Calculated properties

fcc Cu / PBE / density of states within about 0.2 eV of the Fermi energy 0.300 states/eV per atom / avg. Fermi velocity vF 10.87 10⁵ m/s
Sr5Hg4Al (P4/mmm) / PBEsol / density of states within about 0.2 eV of the Fermi energy 0.622 states/eV per atom
InGa3AlPAs4 (Cm, #8) / HSE06@PBE / calculated E_gap 1.25 eV
EuIn2Si2 (P4mm, #99), [001] axis strained uniaxially by +1.2% / PBEsol / highest spin moment of any atom 6.571 μ_B / E_strained − E_unstrained 0.484 meV atom⁻¹ / stress along the uniaxial loading direction (positive for tension) 0.649 GPa
WMoO4 (Cmmm, #65), [010] axis strained uniaxially by +0.75% / PBE / a 7.013 Å / lattice constant b 7.097 Å / cell length c 2.712 Å / theoretical density 8.458 g/cm³ / average nearest-neighbour interatomic distance 1.987 Å / shortest W–X distance (X in the first shell) 1.958 Å
NaI (Fm-3m, #225), [111] axis strained uniaxially by -1.5% / r²SCAN / hole eff. mass (directional harmonic avg.) 0.856 m_0 / E_strained − E_unstrained 0.618 meV atom⁻¹ / stress along the uniaxial loading direction (positive for tension) -0.312 GPa
CuIn2SnO6 (P-6m2, #187) / PET-OMat-S (machine-learned potential) / average volume per atom 13.0 Å³/atom
B3AlP4 (P-4m2, #115) / GFN1-xTB (tight binding) / elastic tensor component C44 87.26 GPa / Voigt-Reuss-Hill Poisson ratio ν_VRH 0.235 / Vickers hardness predicted by an empirical model 12.40 GPa / longitudinal sound velocity vl (polycrystalline) 9.382 km s⁻¹ / aggregate shear-wave velocity VS 5.524 km s⁻¹ / Debye temperature from elastic constants 753.8 K
ZrGeO4 (P21, #4) / PBEsol (remark: doubtful) / hole eff. mass (directional harmonic avg.) 2.491 m_0
Ge3Si3N8 (Imm2, #44), under biaxial strain of +2% in the (001) plane, other dimensions fixed / LDA / calculated E_gap 1.80 eV
Sb2AlNP2 (P3m1) / MACE-MPA-0 (machine-learned potential) (remark: doubtful: it relaxed to a cell whose proportions differ from the given one's by over 8%) / average volume per atom 23.6 Å³/atom
orthorhombic PtSi (Pnma, #62) / AM05 / density of states within about 0.2 eV of the Fermi energy 0.232 states/eV per atom
CdCr2Se4 (Fd-3m, #227), lattice fixed to that of CdCr2S4 / PBEsol / net spin moment 0.85 μB per atom; vs experiment: unstrained CdCr2Se4 (spinel, Fd-3m): saturation moment per atom = 0.854 μB
ZrSi2GeO8 (P-1, #2) / MACE-MPA-0 (machine-learned potential) / average volume per atom 9.6 Å³/atom
Ga2S2Te (I41md, #109) / PBE0@PBE / calculated E_gap 3.62 eV
GeSiO4 (C2221, #20), [001] axis strained uniaxially by +1% / PBE / a 7.175 Å / lattice constant b 7.184 Å / cell length c 7.184 Å / theoretical density 2.955 g/cm³ / average nearest-neighbour interatomic distance 1.656 Å / shortest Si–X distance (X in the first shell) 1.635 Å
Na2LiGdGa8 (P6/mmm, #191) / PBE+U / highest spin moment of any atom 6.930 μ_B
Ga4Se3Te3 (P2/m) / LDA / average volume per atom 23.8 Å³/atom
NaCl-type MgTe, P3121 before optimization / LDA (remark: doubtful: it includes the strain energy of another functional's geometry) / energy difference ΔE vs. the rock salt (B1) structure 2.25 meV atom⁻¹
zinc-blende CdS (F-43m, #216) / GLLB-SC / calculated E_gap 2.23 eV; vs experiment: band gap = 2.4 eV (zincblende, 300 K, direct)
cubic Cs2AgSbCl6 / HSE06@PBE / calculated direct band gap 3.325 eV
K2CuGaH6 (Fm-3m, #225), external pressure of 3 GPa / PBEsol / a 7.387 Å / theoretical density 3.584 g/cm³ / average nearest-neighbour interatomic distance 1.983 Å / mean bond length between the Cu site and its 6 nearest neighbours 1.819 Å
K2MnV2O7 (P-421m, #113) / r²SCAN / highest spin moment of any atom 4.430 μ_B
AsSbSeTe2 (R3m, #160) / r²SCAN+rVV10 / E_form -0.12 eV per atom